compound; space group; system; theory; remark; result
RhCo; P4/mmm; (101) surface, 10.5 Å film; PBEsol; -; calculated Eg 0.0 eV
(110) Ta2MnRu surface; P4/mmm; film 8.7 angstroms in thickness; LDA (VWN); -; "average DOS within approximately ±0.2 eV of the Fermi level 0.695 states/eV per atom; largest local spin magnetic moment μ_spin 0.000 μB"
(001) TiCoP surface; Pnma; film 10.2 angstroms in thickness; HSE06; -; average DOS within approximately ±0.2 eV of the Fermi level 0.322 states/eV per atom
Ta2SnTe6; C2/m; -; rVV10; -; bulk modulus 32 GPa
ordered Zr0.5Ti0.5N; I41/amd; neutral titanium antisite on the zirconium site, supercell of 32 atoms; rVV10; -; average DOS within approximately ±0.4 eV of the Fermi level 0.451 states/eV per atom
Ta5Al3; Cmmm; aluminum-site silicon (next to 4 Al and 8 Ta), 1 out of 12; PBEsol; -; energy of substitution -0.3 eV
Sc3AgAl3Ge2; P-62m; (10-10) surface, 5.8 Å film; r2SCAN; -; surface energy γ 1.2 J/m^2
(110) ordered Hf0.5Zr0.5Ga surface; I41md; film 8.1 angstroms in thickness; HSE06; doubtful: it includes the strain energy of another functional's geometry; surface energy γ 1.8 J/m^2